{"formula": "SnS2", "case": "sheet, +2% biaxial strain in its plane", "xc": "PBEsol+D3(BJ)", "strain energy [meV atom⁻¹]": 8.357, "avg. in-plane σ2D (tension > 0) [N/m]": 1.738}
{"formula": "CdHg3Te4", "sg": "I-42m", "case": "+2% biaxial strain in the (100) plane, other dimensions held", "xc": "HSE06", "strain energy [meV atom⁻¹]": 7.542, "average in-plane stress (tensile positive) [GPa]": 1.617}
{"formula": "silicon dioxide (SiO2)", "sg": "P6322", "case": "-0.8% uniaxial strain along [0001]", "xc": "non-SCC DFTB (tight binding)", "strain energy [meV atom⁻¹]": 0.669, "uniaxial stress (tension positive) [GPa]": -1.802}
{"formula": "molybdenum digermanide (MoGe2)", "sg": "P6222", "case": "-0.75% biaxial strain in the (0001) plane", "xc": "PBEsol", "strain energy [meV atom⁻¹]": 1.732, "average in-plane stress (tensile positive) [GPa]": -2.539}